First-principles data

crystal  system  method  remark  strongest-binding-site segregation energy, relative to the most stable site in bulk Mo (negative if bound) [eV]
F at the Σ5 (001) twist grain boundary in bcc Mo  1.01 solute atoms per nm²  DFT-PBEsol  the same calculation in r2SCAN missed its lab check  -2.27